Q: What does DFT-r2SCAN give for K4Ba4Bi4HfSn3O24 (I4mm)?
A: The volume is 14 Å³ per atom.